First-principles data

the second intermediate in the aqueous cleavage of the Si-Ge bond of SiH(GeH3)2-GeH3 (a cluster model of SiGe) by F⁻ with NH4⁺ (3 further explicit waters, etchant at 1 mol/L, its parts already together, associative path; at this point: with the bond broken and a new group on the center) was studied in ωB97M-V/SMD//B3LYP-D4, where its WBI of the Si–Ge bond to the leaving group equals 0.08, its q<sub>IAO</sub>(central Si) equals 0.71 e, its leaving Ge atom charge (IAO) equals -0.32 e and its Si-F Wiberg bond order (new bond) equals 0.51.
Al(CH<sub>3</sub>)I<sub>2</sub> on Al/Cu-terminated η2-CuAl(001) (axis setting b < c < a) was studied in rev-vdW-DF2, where its minimum bond length from adsorbed-species aluminum to surface copper equals 2.38 Å, its minimum bond length from adsorbed-species iodine to surface aluminum equals 2.75 Å, its d(Al–C) in the adsorbate equals 1.96 Å, its d(C–H) in the adsorbate equals 1.10 Å and its d(Al–I) in the adsorbate equals 2.77 Å.
GaEt3 adsorbed on α-cristobalite SiO2(101) with 4.9 F per nm² (coverage 0.61 per nm², intact) was studied in r2SCAN+rVV10, where its adsorbate charge state from Bader charge analysis (net charge, electron gain negative) equals 0.02 e and its vacuum-level change caused by the adsorbate equals -0.01 eV.
Within transition-state theory on RPBE with r2SCAN+rVV10's prefactor, a single gold adatom at the B-type step edge, with its triangular microfacet, on osmium (0001) (remark: the same calculation in r2SCAN+rVV10 missed its lab check on barriers) is found to have an edge-diffusion jump rate per path along the base of the step at 25 °C of 2.2e+06 s⁻¹, an edge-diffusion jump rate per path along the base of the step at 100 °C of 3.1e+07 s⁻¹, an edge-diffusion jump rate per path along the base of the step at 250 °C of 6.2e+08 s⁻¹ and an edge-diffusion jump rate per path along the base of the step at 400 °C of 3.3e+09 s⁻¹.
Within r2SCAN + T-matrix and Boltzmann transport, P<sub>O</sub> in α-gallium oxide [R-3c, rhombohedral] (orientationally averaged, 1×10²⁰ cm⁻³ defects in the +5 charge state, P displaced on relaxation into an interstitial–vacancy-like pair, without phonon–carrier scattering) (remark: this method missed its lab check on dopants that give free carriers; the defect's scattering is probably a little low) is found to have a phonon thermal conductivity at room temperature with defect-induced force-constant changes but no mass difference of 10.2 W/mK.
P21/c ZrO<sub>2</sub> with 6.25% of the cations replaced by Sr and 6.25% by W (unstressed, disorder represented by a single Zr<sub>28</sub>Sr<sub>2</sub>W<sub>2</sub>O<sub>64</sub> quasirandom cell) was studied in r2SCAN+rVV10, where its average AIM (Bader) charge of Sr equals 1.58 e, its average AIM (Bader) charge of Zr equals 2.68 e, its average AIM (Bader) charge of W equals 3.13 e and its average AIM (Bader) charge of O equals -1.32 e.
Within LC-ωPBE-D3(BJ)/SMD//B3LYP-D4, aqueous-phase scission of the silicon–oxygen bond in Si(OSiH<sub>3</sub>)F<sub>2</sub>-OSiH<sub>3</sub> (a molecular model for SiO<sub>2</sub>) by the HF<sub>2</sub>⁻ ion (1 M etchant, 2 more waters treated explicitly, associative channel) (remark: this method missed its lab check) is found to have a Gibbs free energy of association of the separated reactants into the reactant complex at 25 °C of 27.4 kJ mol⁻¹, a G(TS1) − G(separated reactants) for Si–F formation at 25 °C of 30.5 kJ mol⁻¹, a Gibbs free energy at 25 °C of adduct intermediate Int1 referenced to the infinitely separated reactants of 7.6 kJ mol⁻¹, a G(TS2) − G(separated reactants) for the Si–F bond-forming and H-transfer step at 25 °C of 36.8 kJ mol⁻¹, a ΔG of the second intermediate vs. separated reactants (adduct, 25 °C) of 29.8 kJ mol⁻¹ and a ΔG(separated reactants → adduct IM3) at 25 °C of 3.8 kJ mol⁻¹.
Within ωB97M-V with measured sublimation enthalpies and rev-vdW-DF2's formation energy of the solid, the reaction TiCpCl3(g) + 7/2 SiH2Cl2(g) → TiSi2(s) + 3/2 SiCl2(g) + 5/2 C2H2(g) + 7 HCl(g) (remark: this method missed its lab check) is found to have a heat of reaction at 298 K (ΔH) of 12.09 eV.
The Mg<sub>Si</sub>–Si<sub>C</sub> complex in 4H-silicon carbide (4H polytype, charge -1, spin 1/2, on the quasi-cubic site of C and the quasi-cubic site of Si, about C3v symmetry, nucleus: C with 3 Si at 1.81 to 1.84 Å and 1 Mg at 2.03 Å, 3.17 Å from the atom with the most spin, mean of 3 alike) was studied in r2SCAN on HSE06 geometries, where its net spin within the atom's Voronoi cell equals 0.065 electrons.
a near-interface oxygen vacancy at Al<sub>2</sub>O<sub>3</sub>/4H-SiC(0001) (0.8 Å into the amorphous Al2O3 from interface 1, the Si face, (0001), of 4H-SiC against Al2O3, total charge +2, reaction: H in the O vacancy + H on a nearby anion → the vacancy + H2) was studied in r2SCAN + harmonic transition-state theory (remark: one path at one site in one model; only H's modes are counted, with one too many at the saddle; no tunnelling; not checked against measurements), where its KIE (k<sub>H</sub>/k<sub>D</sub>) of the forward reaction at 125 °C equals 3.1, its KIE (k<sub>H</sub>/k<sub>D</sub>) of the forward reaction at 400 °C equals 1.8, its reverse H/D kinetic isotope effect at 125 °C equals 1.6 and its reverse H/D kinetic isotope effect at 400 °C equals 1.4.
Within HSE06 on r2SCAN geometries, SiC (polytype 3C, space group F-43m, dopant Cd, Si-site dopant occupancy 3.12%, concentration 1.5×10²¹ cm⁻³) (neutral dopants in a periodic supercell, undoped r2SCAN lattice parameters, without SOC) (remark: not checked against measurements; the valence band edge is ill-defined) is found to have a calculated average energy of the next-to-lowest minority-spin dopant-induced band in the gap, from the valence band edge of 1.11 eV, a calculated bottom of the second-lowest minority-spin impurity band in the gap above the valence band edge of 0.96 eV, a calculated top of the second-lowest in-gap impurity band (minority spin) vs. VBM of 1.17 eV, a band filling of the second-lowest minority-channel impurity band inside the gap of 0.0 %, a Cd site projection of the second-lowest impurity band in the minority-spin gap of 18 % and a projection of the second-lowest minority-spin in-gap impurity band onto the atoms adjacent to Cd of 39 %.
Within RPBE at r2SCAN's lattice, the H<sub>i</sub>–H<sub>i</sub> complex in alpha-quartz germanium dioxide [P3<sub>1</sub>21, trigonal] (charge 0, C2 symmetry, local vibrational mode: the 2nd highest of 5, a rattling of H2 mixed with its rotation, which is far from harmonic, in a phonon gap) (remark: its lab check passed, but had no case like this) is found to have a harmonic vibrational wavenumber of 753 1/cm.